First-principles data

compound  space group  system  method  result
In2BSb3  P-3m1  -2% (11-20) biaxial strain  PBEsol  mean atomic volume 22.7 Å³/atom
Li2Al2SiGe3O12  P1  -  PBE  CBM effective mass 0.45 m_0
BaCaTi2O6  I-42m  -  PBEsol  mean atomic volume 12.0 Å³/atom
LuGaO3  P63/mmc  +0.5% (0001) biaxial strain  PBE  mean atomic volume 12.5 Å³/atom